DFT results

Task: estimate the HSE06 result for Cd3ZnSe4 in P-43m.
Answer: computed E_g 1.7 eV

Task: estimate the r2SCAN result for SmPt3B in P4mm (remark: 4f levels left out).
Answer: computed E_g 0.0 eV

Q: What does HSE06 give for Pb2SeBr2 in Pnma?
A: The computed E_g is 2.2 eV.

Q: What does HSE06 give for CaNb2O6 in C2/m?
A: The computed E_g is 5.3 eV.